Simulation summary

[PBE0-D3(BJ)] gas-phase reaction CuBr → Cu + Br: Cu-L bond length in the reactant (L = leaving ligand, bound through Br) = 2.176 Å, Wiberg-Mayer bond order to the leaving group (total) = 0.76, k_rel (relaxed force constant) of the bond undergoing dissociation = 200 N/m, q_Bader(LG), reactant (LG = leaving group) = -0.49 e, electronic dissociation energy with fragments kept at their geometries in the reactant = 327 kJ/mol